* Sn3GeO8 (C222), In substituting for Sn (site 2 of 2), 1 in 9: DD-RSH-CAM calculated widest gap in the density of states around EF 2.973 eV, calculated energy separation between the highest filled and lowest empty states 1.295 eV, net magnetic moment of the simulation cell (spin only) 1 μ_B, maximum local spin moment 0.325 μ_B
* (111)-oriented Ir6Sc2B surface (Fm-3m), film 13.8 angstroms in thickness: LDA (remark: doubtful: it includes the strain energy of another functional's geometry) specific surface energy 3.0 J/m^2
* (110)-oriented NiIr4Y5 surface (P4/mmm), film 7.1 angstroms in thickness: PBEsol specific surface energy 1.5 J/m^2
* InPd3 (Pm-3m), Lu on the In site (Lu_In), substitution level 1/8: PBEsol electronic density of states near the Fermi level (within about 0.4 eV) 0.731 states/eV per atom
* (010)-oriented ZnHgMgTe3 surface (Cm), film 8.9 angstroms in thickness: r2SCAN specific surface energy 0.3 J/m^2
* Zr6HfSc (P-6m2), W on the Zr site (W_Zr) (site 1 of 2), substitution level 1/18: r2SCAN substitution energy E_sub 1.4 eV
* Hf5BN4 (I4/m), Se on the N site (Se_N), substitution level 1/12: PBEsol substitution energy E_sub 4.1 eV
* (100)-oriented Pt2YSi surface (Pnma), film 10.9 angstroms in thickness: BLYP electronic density of states near the Fermi level (within about 0.2 eV) 0.594 states/eV per atom